{"formula": "HfZr2Ni4Bi2Sb2", "sg": "I-42m", "case": "T/K = 300", "xc": "r2SCAN", "frequency below which heat is carried (50%) [cm-1]": 48, "frequency below which heat is carried (90%) [cm-1]": 122}
{"formula": "perovskite LaRhO3", "case": "T/K = 300", "xc": "r2SCAN", "frequency below which heat is carried (50%) [cm-1]": 66, "frequency below which heat is carried (90%) [cm-1]": 194}
{"formula": "ordered Ba0.5Ca0.5S", "sg": "R-3m", "case": "T/K = 300", "xc": "r2SCAN+rVV10", "frequency below which heat is carried (50%) [cm-1]": 58, "frequency below which heat is carried (90%) [cm-1]": 164}
{"formula": "NiSiSe3", "sg": "C2/m", "case": "at 600 K", "xc": "r2SCAN+rVV10", "frequency below which heat is carried (50%) [cm-1]": 66, "frequency below which heat is carried (90%) [cm-1]": 138}